Calculated properties

## tantalum disilicide (TaSi2) [P6222], H bound to the Ta vacancy, H next to 2 Si and 1 Ta
r2SCAN results
vibrational energy ħω of H in the fixed host (lowest of three modes): 90 meV
vibrational energy ħω of H in the fixed host (middle of three modes): 102 meV
vibrational energy ħω of H in the fixed host (highest of three modes): 175 meV